Computed values

YSc3In3N7 (Cm), neutral In vacancy (site 1 of 3), 42-atom cell by PBEsol (remark: doubtful: the moment doesn't fit the electron count, so bands are partly filled on this k-mesh) => total spin moment ms of the cell 0.684 μ_B, largest single-site spin moment (m_max) 0.068 μ_B
calcium ruthenium oxide CaRu₂O₆ (P3̄1m, no. 162), (112̄0)-oriented surface, film thickness 5.2 Å by PBEsol+DMFT => largest paramagnetic-state d-shell local moment at long times 0.171 μ_B, maximum instantaneous local moment of a d shell 1.542 μ_B
intermetallic YNiAlGa (Cmc2₁, no. 36) by r2SCAN => bulk modulus 98 GPa
TaS₂H (R3m, no. 160), substitutional P impurity at the S site (site 1 of 2), substituted fraction x = 1/14 by LDA (remark: doubtful: it includes the strain energy of another functional's geometry) => substitution energy E_sub 2.43 eV
intermetallic Ba₂RhNi (R3m, no. 160), (112̄0)-oriented surface, film thickness 8.5 Å by HISS => total magnetic moment per atom 0.26 μ_B/atom
Si₄CGe₃ (P4̄m2, no. 115), neutral Si vacancy defect (next to 4 Ge), 64-site supercell, all Δμ = 0 relative to the elemental phases by PET-MAD-S 1.6 (machine-learned potential) => formation enthalpy 1.52 eV
intermetallic Mo₄Co₃ (P6/mmm, no. 191) by HSE03 => bulk modulus 292 GPa
TiRu2Si, (110) film, about 15 Å thick, with Ge for the outermost Si by PBEsol => vacuum work function 4.39 eV
Pt3Pd4Au (C2/m), neutral Pd-on-Au antisite, 32-atom cell by HSE06 => density of states N(E) averaged over approximately EF ± 0.4 eV 1.135 states/eV per atom
beryllium mercury sulfide BeHgS₂ (R3m, no. 160), (112̄0)-oriented surface, film thickness 7.5 Å by r2SCAN => valence band maximum below the vacuum level 6.12 eV
hexagonal perovskite Ba₅Nb₄O₁₅, substitutional Ir impurity at the Nb site (6-fold site), substituted fraction x = 1/4 by r2SCAN => total spin moment ms of the cell 2 μ_B, largest single-site spin moment (m_max) 0.912 μ_B
ordered Mg₀.₂Zn₀.₈S₀.₈Se₀.₂ (Imm2, no. 44), substitutional Al impurity at the Mg site, substituted fraction x = 1/5 by r2SCAN => lattice constant a 3.903 Å, lattice constant b 3.901 Å, unit cell dimension c 27.39 Å, average distance from the dopant site to its 4 nearest neighbors 2.285 Å, change in cell volume per atom 0.338 %
intermetallic BaAg₂ (P6/mmm, no. 191), (112̄0)-oriented surface, film thickness 14.4 Å by r2SCAN => mean NN distance 3.018 Å, slab thickness between the outermost nuclei 12.06 Å, minimum interatomic distance 2.776 Å
intermetallic V₂Pd₅ (C2/c, no. 15), (001)-oriented surface, film thickness 3.5 Å by MEAM (force field) => surface energy per unit area 2.09 J/m²
LaYPt2 (Amm2) by PBEsol => transverse sound velocity vt of the polycrystalline aggregate 1.668 km/s, θD from the mean sound velocity 196.9 K
BiSb₂GaSe₆, substitutional Cd impurity at the Ga site in a sheet, substituted fraction x = 1/4 by SOGGA (remark: doubtful) => vacuum work function 5.40 eV